Computed values

compound  space group  system  functional  result
ordered ZnTe₀.₂₅Se₀.₇₅  P-43m  In dopant on a Zn site (In_Zn), 1 of 16 replaced  MACE-MPA-0+D3(BJ) (machine-learned potential)  energy of substitution 0.63 eV
ScGaAl₂O₆  R3  -  SevenNet-l3i5 (machine-learned potential)  atomic volume 9.8 Å³ per atom
InSn  Cmme  -  PBEsol  average DOS within approximately ±0.2 eV of the Fermi level 0.468 states/eV per atom; average electron speed at the Fermi level 10.12 10⁵ m/s
MoSSe  Cm  two-dimensional (2D) nanosheet, number of layers: 1  r2SCAN+D3(BJ)  energy of cleavage 0.43 J/m^2